DFT results

Crystal, Method, Remark, log10 of the forward rate coefficient in s⁻¹ at 200 °C, log10 of the forward rate coefficient in s⁻¹ at 300 °C, log10 of the forward rate coefficient in s⁻¹ at 400 °C, "Common logarithm of the rate constant of the back reaction in s⁻¹ per site, at 300 °C and unit coverages"
the reaction OOH* → OH* + O* on W(110), harmonic transition-state theory on rev-vdW-DF2, this method missed its lab check on barriers; the saddle is mainly another motion than the bond's breaking, 12.2, 12.2, 12.2, -34.3